{"compound": "molybdenum tungsten iron germanide (Mo2WFe3Ge2)", "space_group": "Pmm2, No. 25", "method": "rSCAN", "remark": "doubtful: it includes the strain energy of another functional's geometry", "E_mix (ref. Mo3Fe3Ge2 and W3Fe3Ge2, both Pmmm) [meV per atom]": 8.278}